First-principles data

PET-OMAD-S (machine-learned potential) gives the (100) face of TiIrAl2 in I-4m2, tetragonal (5.8 Å film) a specific surface energy of 1.85 J/m².
PET-OMat-S (machine-learned potential) gives the (100) face of VCr2Mn in I4/mmm, tetragonal (6.0 Å film) a specific surface energy of 3.04 J/m².
HSE03 gives the (100) face of NbW4 in C2/m, monoclinic (19.4 Å film) (remark: doubtful: it includes the strain energy of another functional's geometry) a specific surface energy of 3.79 J/m².
r2SCAN+D3(BJ)-ATM+SOC gives the (100) face of BaAu2InBi in I-4m2, tetragonal (7.0 Å film) (remark: doubtful: it includes the strain energy of another functional's geometry) a specific surface energy of 0.71 J/m².
PET-OMat-S (machine-learned potential) gives the (11-20) face of Sc4PtNi2Au in R-3m, rhombohedral (9.1 Å film) a specific surface energy of 1.09 J/m².
LDA predicts that the (110) face of MgCoAs in Pnma, orthorhombic (10.1 Å film) (remark: doubtful: it includes the strain energy of another functional's geometry) has a specific surface energy of 1.80 J/m².
r2SCAN+D4 gives the (001) face of CsI2Br in Pnma, orthorhombic (14.5 Å film) a specific surface energy of 0.15 J/m².
MACE-MPA-0 (machine-learned potential) predicts that the (010) surface of CoNi2Se4 in C2/m (5.4 Å film) has a specific surface energy of 0.50 J/m².
LDA gives the (100) face of ordered InP0.4As0.6 in I-4m2, tetragonal (6.4 Å film) (remark: doubtful: it includes the strain energy of another functional's geometry) a specific surface energy of 0.73 J/m².
HSE06 gives the (001) face of Mg2La8In in C2/m, monoclinic (15.2 Å film) (remark: doubtful: it includes the strain energy of another functional's geometry) a specific surface energy of 0.92 J/m².
PET-OMat-S (machine-learned potential) predicts that the (010) face of ordered CdS0.25Se0.75 in C2/m, monoclinic (7.9 Å film) has a specific surface energy of 0.40 J/m².
mBEEF gives the (010) face of AcCN2F in P2_1/m, monoclinic (12.3 Å film) (remark: doubtful: it includes the strain energy of another functional's geometry) a specific surface energy of 0.65 J/m².
MACE-MPA-0 (machine-learned potential) predicts that the (110) surface of MnNiN2 in I-42d (7.5 Å film) has a specific surface energy of 0.72 J/m².
r2SCAN+rVV10 gives the (100) face of Pb3Sn2SSe4 in I4/mmm, tetragonal (8.5 Å film) a specific surface energy of 0.37 J/m².
HSE06 predicts that the (010) face of RbGeF2Cl in P2_1/m, monoclinic (15.0 Å film) has a specific surface energy of 0.11 J/m².
GAM gives the (010) face of Au5Zn2Al2 in C2/m, monoclinic (6.5 Å film) (remark: doubtful: it includes the strain energy of another functional's geometry) a specific surface energy of 0.76 J/m².